Calculated properties

Within r2SCAN with a full core hole, an O atom (neighbours Zn at 1.92 Å (which has 4 O), In at 2.09 Å (4 O), In at 2.45 Å (6 O), In at 2.48 Å (5 O); 2.73 Å from the defect) at an O vacancy (charge +2; the missing O was bonded to 2 In and 1 Zn; nearest metals In at 2.2 Å, Zn at 2.3 Å, In at 2.4 Å, Ga at 3.2 Å and In at 3.5 Å) in low-density a-InGaZnO4 (ρ = 4.75 g/cm³) (remark: such values missed their lab check; a learned potential made the glass; includes a lasting rearrangement of the glass) is found to have a shift in the O K-edge absorption threshold with respect to the same atom without the defect of -1.16 eV and an O K-edge absorption centroid shift relative to the same atom without the defect of 0.06 eV.